PET-OMat-S (machine-learned potential) run on Na2CoS2 (space group Ibam) finished: Voigt–Reuss–Hill shear modulus = 18.05 GPa, Young's modulus E in the Hill approximation = 45.67 GPa, ν_VRH = 0.265, polycrystalline longitudinal sound velocity = 4.471 km s⁻¹, v_t (polycrystal) = 2.528 km s⁻¹, Debye temperature from elastic constants = 309.0 K
r²SCAN run on L21 MnCo2Al, -1.6% biaxial strain parallel to (110) finished: magnetic moment per atom = 1.02 Bohr magnetons per atom [measured: unstrained MnCo2Al (Fm-3m): saturation moment per atom = 1 μB]